DFT results

Al<sub>2</sub>As<sub>4</sub>Ga<sub>3</sub>Sb (space group #8) by PET-OMAD-S (machine-learned potential) -> Hill-averaged shear modulus G<sub>H</sub> 35.13 GPa, VRH-averaged elastic modulus E 88.36 GPa, isotropic Poisson ratio (VRH) 0.258, H<sub>V</sub> (empirical estimate) 5.304 GPa, v<sub>L</sub> (polycrystal) 4.757 km s⁻¹, S-wave velocity of the polycrystalline material 2.718 km s⁻¹
dicadmium stannate (Cd<sub>2</sub>SnO<sub>4</sub>) (space group #12), neutral Cd monovacancy (VCd), relative to the pure elements, supercell of 28 atoms by BLYP (remark: doubtful: it includes the strain energy of another functional's geometry) -> E<sub>f</sub> 4.16 eV
Cs<sub>3</sub>Pd<sub>2</sub>RbSe<sub>4</sub> (space group #8) by PBEsol+DMFT -> maximum dynamically screened moment of a d shell in the paramagnetic state 0.000 μB, largest unscreened (instantaneous) d-shell local moment 0.770 μB
CoFe<sub>5</sub>Pd<sub>4</sub> (space group #47) by GGA-PBEsol -> formation energy per atom 0.01 eV per atom
In<sub>3</sub>Se<sub>4</sub> (space group #166) by r²SCAN+rVV10+SOC -> formation energy per atom -0.66 eV per atom
Nb<sub>5</sub>S<sub>2</sub> (space group #2), neutral interstitial S (S<sub>i</sub>), S-rich limit, 28-atom supercell by r²SCAN+D3(BJ) -> E<sub>f</sub> -0.60 eV
AuGeLaZn<sub>2</sub> (space group #107) by PET-OMat-S (machine-learned potential) (remark: without LO-TO splitting) -> highest Γ-point phonon frequency 194 cm^-1
InN<sub>3</sub>ScY (space group #129), (100) face, d<sub>slab</sub> = 9.9 Å by MS0 -> conduction band minimum below the vacuum level 2.96 eV
HfPtSi (space group Pnma), Mn substituting for Pt, 1 in 8 by r²SCAN -> a-axis lattice constant 6.539 Å, b lattice parameter 3.884 Å, c-axis lattice parameter 7.532 Å, mean dopant–neighbour distance over the 12 closest atoms 2.796 Å, relative variation of the volume per atom -0.372 %
BiGaGe<sub>2</sub> (space group #122), (110) face, d<sub>slab</sub> = 10.6 Å by r²SCAN+SOC -> work function φ 4.32 eV
S<sub>2</sub>SbSc<sub>4</sub> (space group #11), B replacing S (BS), 1 out of 8 by r²SCAN -> substitution energy 3.05 eV
BaPtZn (space group P63/mmc), Rb substituting for Ba, 1 in 8 by HSE06 -> substitution energy 1.61 eV
AuIn<sub>2</sub>Ni<sub>2</sub> (space group #156) by r²SCAN -> a-axis lattice constant 4.309 Å, c-axis lattice parameter 10.53 Å
BCo<sub>6</sub>Ta<sub>2</sub> (space group #225), (111) face, d<sub>slab</sub> = 4.2 Å by GGA-PBEsol -> surface formation energy 2.83 J/m^2
Ag<sub>2</sub>Ba<sub>5</sub>Sn (space group #69), neutral Ba monovacancy (VBa) (site 1 of 3), relative to the pure elements, supercell of 32 atoms by GGA-PBEsol -> E<sub>f</sub> 0.83 eV
Ca<sub>3</sub>GaIn<sub>2</sub>Mg<sub>3</sub> (space group #189) by r²SCAN -> formation energy per atom -0.42 eV per atom
Pd2Cu7AlSn2 (space group Imm2) by BEEF-vdW (remark: doubtful: it includes the strain energy of another functional's geometry) -> formation energy per atom -0.14 eV per atom
Mo<sub>3</sub>Nb<sub>4</sub>W<sub>2</sub> (space group #164), (11-20) face, d<sub>slab</sub> = 9.0 Å by HSE06 -> work function φ 4.61 eV
GeLa<sub>2</sub>Rh (space group #38), neutral interstitial Rh (Rh<sub>i</sub>), relative to the pure elements, supercell of 24 atoms by PET-MAD-S 1.6 (machine-learned potential) -> E<sub>f</sub> 0.13 eV
CrMoN<sub>4</sub>W<sub>2</sub> (space group #187), (11-20) face, d<sub>slab</sub> = 7.0 Å by MS-B86bl (remark: doubtful: it includes the strain energy of another functional's geometry) -> surface formation energy 2.24 J/m^2
CdS<sub>3</sub>Se<sub>3</sub>Zn<sub>5</sub> (space group #146) by r²SCAN -> calculated maximum gap around the Fermi energy 1.750 eV, calculated E<sub>LUMO</sub> − E<sub>HOMO</sub> 1.750 eV
S<sub>4</sub>SnTa (space group #11), isolated sheet, 2-layer-thick film by rev-vdW-DF2 -> work function φ 5.82 eV
Al<sub>2</sub>B<sub>4</sub>N<sub>5</sub>P (space group #1), S replacing N (SN) (site 2 of 3), 1 out of 15 by HSE06+D3(BJ) -> calculated maximum gap around the Fermi energy 1.849 eV, calculated E<sub>LUMO</sub> − E<sub>HOMO</sub> 0.336 eV, total spin moment per cell 1 μB, maximum local spin moment 0.240 μB
Mg<sub>4</sub>O<sub>16</sub>Te<sub>3</sub>W (space group #5) by HSE06 -> density 5.813 g/cm^3, avg. NN distance r<sub>NN</sub> 1.896 Å, a-axis lattice constant 9.384 Å, b lattice parameter 11.23 Å, c-axis lattice parameter 6.695 Å, angle β between the conventional lattice vectors a and c 131.9 °